{"formula": "Al(CH3CH(CH2)CH3)3 adsorbed on Al-terminated RuAl(100) precovered with 22.3 Ru per nm²", "case": "surface cell area 1.61 nm²", "xc": "rev-vdW-DF2", "remark": "this method missed its lab check on clean surfaces; a bond is so stretched that an adsorbate may be little more than its pieces; an adsorbed state may be short-lived; it may split as it lands; the search may have missed a lower arrangement of the layer", "adsorption energy, with more negative values meaning stronger binding [eV]": -4.16, "change in E_ads with respect to the pristine surface (positive = less strongly bound) [eV]": -2.47}
{"formula": "NH3(ads) on Ru(10-15) at a preadsorbed p-cymene coverage of 0.6 nm⁻²", "case": "1.69 nm² cell, cymene: p-cymene", "xc": "r2SCAN+rVV10//rev-vdW-DF2", "remark": "the same calculation in rev-vdW-DF2 missed its lab check on clean surfaces; the search may have missed a lower arrangement of the layer", "adsorption energy, with more negative values meaning stronger binding [eV]": -1.33}